First-principles data

BEEF-vdW gives Al incorporated on the Ge sublattice in Sr2Cu3Ga4Ge [P-4m2] (1 in 4) a N(E) within ~0.4 eV of EF of 0.401 states/eV per atom.
GGA-PBEsol gives Co incorporated on the Rh sublattice in La3Ir7Rh2 [C2/m] (1 in 6) a N(E) within ~0.4 eV of EF of 0.905 states/eV per atom, a spin polarization near EF of -3.90 %, a total spin magnetic moment of the cell of 0.864 Bohr magnetons and a maximum local spin moment of 0.761 Bohr magnetons.
GGA-PBEsol gives Zr6GaBi [Pm-3] a N(E) within ~0.4 eV of EF of 1.214 states/eV per atom.
r²SCAN gives GdCoBC [Cc] (remark: doubtful) a N(E) within ~0.4 eV of EF of 0.415 states/eV per atom, a spin polarization near EF of 39.45 %, a maximum local spin moment of 7.050 Bohr magnetons and a mixing enthalpy with respect to Cc GdCoC2 and Cc GdCoB2 of -25.93 meV atom⁻¹.
GGA-PBEsol predicts that Cd incorporated on the Ta sublattice in Ta2Si [I4/mcm] (1 in 16) has a N(E) within ~0.4 eV of EF of 0.565 states/eV per atom.
GGA-PBEsol gives Si8GeCSn6 [Cm] a N(E) within ~0.4 eV of EF of 0.135 states/eV per atom and a mixing enthalpy with respect to P3m1 Si4GeSn3 and P3m1 Si4CSn3 of -6.118 meV atom⁻¹.
HSE gives a neutral Nb-on-Ge antisite in Ti3Nb2Ge3 [P6_3/mcm] (32-atom cell) a N(E) within ~0.4 eV of EF of 0.505 states/eV per atom.
LAK gives Hf9TaNb2O3 [P-3m1] a N(E) within ~0.4 eV of EF of 0.490 states/eV per atom.
HSE gives Ga incorporated on the Al sublattice (site 2 of 2) in V12Al3Ge [Pmmm] (1 in 6) (remark: doubtful: the cell isn't fully relaxed) a N(E) within ~0.4 eV of EF of 0.746 states/eV per atom.
SOGGA gives Sn incorporated on the Ga sublattice in ordered Ba0.5Sr0.5PdGa [P-3m1] (1 in 8) a N(E) within ~0.4 eV of EF of 0.725 states/eV per atom.
GGA-PBEsol predicts that Se substituting for N (next to 2 Hf, 2 Nb and 2 Ti) in HfTi2NbN4 [Cmmm] (1 in 16) has a N(E) within ~0.4 eV of EF of 0.383 states/eV per atom.
HSE gives a neutral Al-on-Ti antisite in D019 TiAl3 (48-atom cell) a N(E) within ~0.4 eV of EF of 0.359 states/eV per atom.
MS-PBEl predicts that FeCoAl [P3m1] has a N(E) within ~0.4 eV of EF of 0.631 states/eV per atom, a spin polarization near EF of -18.58 % and a maximum local spin moment of 2.644 Bohr magnetons.
HSEsol predicts that O incorporated on the N sublattice (site 3 of 6) in Ta5W2CN6 [P3m1] (16.7% O) has a N(E) within ~0.4 eV of EF of 0.220 states/eV per atom.
LDA predicts that Nb incorporated on the Cr sublattice in CrCo3 [Pm-3m] (1 in 8) has a N(E) within ~0.4 eV of EF of 1.425 states/eV per atom, a spin polarization near EF of 5.39 % and a maximum local spin moment of 0.305 Bohr magnetons.
AM05 gives trigonal BaSi2 [P-3m1] a N(E) within ~0.4 eV of EF of 0.322 states/eV per atom.
vdW-DF2 gives As incorporated on the Si sublattice (next to 4 Mo, 1 Si and 4 Ti) in Ti2Mo3Si4 [P2_1/c] (1 in 16) a N(E) within ~0.4 eV of EF of 0.749 states/eV per atom.
WC predicts that Ba2Ag3In6 [P-62m] has a N(E) within ~0.4 eV of EF of 0.489 states/eV per atom.
r²SCAN gives Cr substituting for Fe in Fe2AlGe [Fm-3m] (1 in 16) (remark: doubtful: the cells may be in different spin or electronic states, so their differences needn't come from the stated change) a N(E) within ~0.4 eV of EF of 0.688 states/eV per atom, a spin polarization near EF of -3.28 %, a total spin magnetic moment of the cell of 3.205 Bohr magnetons and a maximum local spin moment of 3.192 Bohr magnetons.
r²SCAN predicts that Sc3GaO [Pm-3m] has a N(E) within ~0.4 eV of EF of 0.630 states/eV per atom.
rVV10 gives ZrReSe4 [C2/m] a N(E) within ~0.4 eV of EF of 0.515 states/eV per atom, a G_Hill of 17.59 GPa, an aggregate Young's modulus Y (VRH) of 46.21 GPa and a Poisson's ratio (Voigt–Reuss–Hill average) of 0.313.
GGA-PBEsol gives Ta6Mo5Co [Immm] a N(E) within ~0.4 eV of EF of 0.629 states/eV per atom, a G_Hill of 103.8 GPa, an aggregate Young's modulus Y (VRH) of 272.9 GPa, a Poisson's ratio (Voigt–Reuss–Hill average) of 0.314, a vL (polycrystal) of 5.208 km s⁻¹ and an isotropic aggregate VS of 2.712 km s⁻¹.
HSE gives a neutral La vacancy (15-fold site) in Mg3La4 [P2/m] (28-atom cell) a N(E) within ~0.4 eV of EF of 1.080 states/eV per atom.
HSE predicts that Ti incorporated on the vanadium sublattice in NiV2S4 [P-1] (1 in 10) (remark: doubtful: the cell isn't fully relaxed) has a N(E) within ~0.4 eV of EF of 0.291 states/eV per atom.
GGA-PBEsol predicts that Eu substituting for Sr in Sr2Pt4AlSi3 [C222] (1 in 6) has a N(E) within ~0.4 eV of EF of 0.748 states/eV per atom, a spin polarization near EF of 27.54 %, a total spin magnetic moment of the cell of 6.811 Bohr magnetons and a maximum local spin moment of 6.667 Bohr magnetons.
BEEF-vdW gives Sc10Ge4N3 [I4/mmm] a N(E) within ~0.4 eV of EF of 0.624 states/eV per atom.
r²SCAN gives a neutral Sr-on-Pb antisite in SrYPb6 [Fm-3m] (32-atom cell) a N(E) within ~0.4 eV of EF of 0.432 states/eV per atom.
GGA-PBEsol predicts that FeCo2PdNi4 [Pmmm] has a N(E) within ~0.4 eV of EF of 1.142 states/eV per atom, a spin polarization near EF of -61.42 % and a maximum local spin moment of 2.645 Bohr magnetons.
r²SCAN predicts that Cu incorporated on the Ir sublattice (next to 12 Ir) in Ir3Rh [P4/mmm] (1 in 24) has a N(E) within ~0.4 eV of EF of 1.005 states/eV per atom.
GGA-PBEsol predicts that Sn incorporated on the In sublattice in LaScIn [P4/nmm] (1 in 8) has a N(E) within ~0.4 eV of EF of 1.353 states/eV per atom.
HSE gives Au5Cu6Zn [Immm] a N(E) within ~0.4 eV of EF of 0.234 states/eV per atom.
GGA-PBEsol gives Ge substituting for In in In2AlTe4 [I-42m] (1 in 8) a N(E) within ~0.4 eV of EF of 0.248 states/eV per atom.